A slab model of the (001) surface of Mg3PtPd (~9 Å slab cut parallel to {110} of the tetragonal parent structure, with Zn occupying the outermost Mg sites) was studied in HSE, where its theoretical band gap equals 0.00 eV.
Within GGA-PBEsol, Zn2SnSiN4 in Pmn2_1 is found to have a theoretical band gap of 1.19 eV.
Within HSE, Fe3As in P6_3/mmc is found to have a theoretical band gap of 0.00 eV.
Within HISS+SOC, a two-dimensional (2D) nanosheet of HfSn2S2Se4 in C2/m (2-layer-thick film) is found to have a theoretical band gap of 1.26 eV.
Within GGA-PBEsol, Ta5Nb3Ru in Imm2 is found to have a theoretical band gap of 0.00 eV.
A slab model of the (100) surface of PdAu2Sn6 (thickness t ≈ 10 Å (ordered-cell indices), Pb substitution at the outermost Sn sites) was studied in HSE, where its theoretical band gap equals 0.00 eV.
The (101) facet of YScAs in P4/nmm (slab thickness = 10.8 Å) was studied in GGA-PBEsol, where its theoretical band gap equals 0.00 eV.
Within HSE, Ca2AuGa in P4/mmm is found to have a theoretical band gap of 0.00 eV.
The (11-20) surface of MgCd2Se2Te in P3m1 (8.7 Å film) was studied in HSE, where its theoretical band gap equals 2.46 eV.
Fe3CoPt2Ni6 in Pm was studied in r²SCAN, where its theoretical band gap equals 0.00 eV.
Within HSE, CsPtF6 in R-3m is found to have a theoretical band gap of 0.00 eV.
The (0001) facet of Ag3Sn in P6_3/mmc (slab thickness = 7.1 Å) was studied in GGA-PBEsol, where its theoretical band gap equals 0.00 eV. In the lab, bulk Ag3Sn (Pmmn) shows a band gap of 0 eV (a metal, no gap).